Simulation summary

We ran r2SCAN+SOC on RaB2H6 in R3m, no. 160 and found that its electron effective mass m* is 0.93 m_e. When AsB3O6 in C2, no. 5 is calculated with r²SCAN, the electron effective mass m* is 1.25 m_e. We ran r²SCAN on Li5PO in P4/mmm and found that its electron effective mass m* is 0.48 m_e. We ran AM05 on YGaAl2N4 in P-42m, no. 111 (using the InGaAl2N4 cell parameters) and found that its electron effective mass m* is 0.25 m_e. When AgBO2 in C2/c, no. 15 is calculated with r2SCAN+rVV10, the electron effective mass m* is 0.69 m_e. We ran PBEsol on Pb3Ga3Ge2SbO14 in P321, no. 150 and found that its electron effective mass m* is 0.51 m_e. When MgCdO2 in I-42d is calculated with AK13, the electron effective mass m* is 0.40 m_e. When BaRuF6 in R-3m is calculated with r²SCAN (remark: doubtful), the electron effective mass m* is 7.03 m_e.